| Crystal | Case | Method | Remark | Result |
|---|---|---|---|---|
| V_O–N complex near the a-Al2O3/bixbyite In2O3(001) interface | site in bixbyite In2O3, depth 4.7 Å, origin at interface 1 | HSE06 | one site in one model | M_tot (spin) for charge state +2 1 Bohr magnetons; shortest bond distance from the N atom, to a neighbouring O, charge state +2 1.377 angstrom; q_IAO(N), charge state +2 -0.36 e; max. Hirshfeld spin per atom (N, q = +2) 0.56 Bohr magnetons |
| Si vacancy near the interface of SiO2 on 4H-SiC(11-20) | 5.3 Å inside the 4H-SiC as measured from interface 2, site with 4 bonds to C | HSE06 | one site in one model | M_tot (spin) for charge state -3 1 Bohr magnetons; shortest C-C distance across the vacancy in charge state -3 3.29 angstrom; max. Hirshfeld spin per atom (C, q = -3) 0.56 Bohr magnetons |
| Ga_Sn in a puckered SnS single layer without substrate | - | HSE06 | such sites, shapes and spins missed their lab check | net spin magnetic moment (q = -1) 0.0 Bohr magnetons; nearest-neighbour Ga–S distance in charge state -1 2.63 angstrom; Ga Bader charge, charge state -1 0.59 e |
| interstitial hydrogen near the interface between amorphous Al2O3 and the underlying amorphous InGa3Zn2O8 | 2.6 Å inside a-Al2O3 from interface 1, coordinated by 1 O (q = +1) or 1 Al (q = -1) | HSE06 | one site in one model | M_tot (spin) for charge state +1 0.00 Bohr magnetons; shortest bond distance from the H atom, to a neighbouring O, charge state +1 0.962 angstrom; q_IAO(H), charge state +1 0.39 e |
| isolated N adatom on an unsupported InSe monolayer | - | HSE06 | the same atoms are lower as another defect; such sites, shapes and spins missed their lab check | net spin magnetic moment (q = +1) 2 Bohr magnetons; nearest-neighbour N–Se distance in charge state +1 1.71 angstrom; N Bader charge, charge state +1 -0.90 e; net spin magnetic moment (q = 0) 1 Bohr magnetons; nearest-neighbour N–Se distance in charge state 0 1.79 angstrom; N atom height h relative to the outer atomic plane of the sheet at charge 0 0.52 angstrom |
| O-deficient site (V_O) with added N close to the a-Al2O3/a-InGaZnO4 interface | 1.6 Å from interface 2 on the amorphous InGaZnO4 side | HSE06 | one site in one model | M_tot (spin) for charge state +2 1 Bohr magnetons; shortest bond distance from the N atom, to a neighbouring O, charge state +2 1.358 angstrom; q_IAO(N), charge state +2 -0.65 e; max. Hirshfeld spin per atom (N, q = +2) 0.65 Bohr magnetons |
| interstitial H near the a-SiO2/a-InGaZnO4 interface (model 2) | amorphous InGaZnO4 layer, 0.1 Å away from interface 1, bonded to 1 oxygen when the charge is +1, and to 1 indium and 1 zinc when it is -1 | HSE06 | one site in one model | M_tot (spin) for charge state -1 0.00 Bohr magnetons; shortest bond distance from the H atom, to a neighbouring In, charge state -1 1.763 angstrom; q_IAO(H), charge state -1 -0.32 e |
| Nb_W in free-standing monolayer 2H-WSe2 under 4% biaxial tensile strain | - | HSE06 | the spin is unsure; such sites, shapes and spins missed their lab check | net spin magnetic moment (q = +1) 2 Bohr magnetons |